Computed values

formula, symmetry, case, method, remark, result
Sn2Mg2Sr (100), P4/nmm, film thickness 9.5 Å, LDA, -, electronic DOS in a window of about ±0.2 eV centered on the Fermi energy 0.274 states/eV per atom
IrRuLaP2 (100), P4/nmm, film thickness 6.3 Å, r2SCAN+SOC, -, electronic DOS in a window of about ±0.2 eV centered on the Fermi energy 0.705 states/eV per atom
HfZrPd4In2, P-6m2, "(11-20) surface, 6.7 Å film", PBEsol, -, electronic DOS in a window of about ±0.2 eV centered on the Fermi energy 0.825 states/eV per atom
La6CN2 (110), P-1, film thickness 9.3 Å, r2SCAN, "doubtful: the cells may differ in a second way, such as a distortion that only some of them made, so their differences needn't come from the stated change", electronic DOS in a window of about ±0.2 eV centered on the Fermi energy 0.908 states/eV per atom
Cr8W (110), I4/mmm, film thickness 12.1 Å, r2SCAN+rVV10, -, electronic DOS in a window of about ±0.2 eV centered on the Fermi energy 0.834 states/eV per atom
WRhPtNi, I-4m2, "(100) surface, 7.6 Å film", rev-vdW-DF2, -, electronic DOS in a window of about ±0.2 eV centered on the Fermi energy 1.110 states/eV per atom
CoMn (10-10), P-3m1, film thickness 4.2 Å, r2SCAN, -, electronic DOS in a window of about ±0.2 eV centered on the Fermi energy 0.740 states/eV per atom; spin polarization near the Fermi level -55.65 %; highest spin moment of any atom 3.872 μ_B
Ni2ScSb (110), Fm-3m, film thickness 4.4 Å, PBEsol, doubtful, electronic DOS in a window of about ±0.2 eV centered on the Fermi energy 0.774 states/eV per atom